Simulation summary

When Au4GeBi5 (space group C2/m) is calculated with r2SCAN+rVV10, the E_form is 0.10 eV atom⁻¹.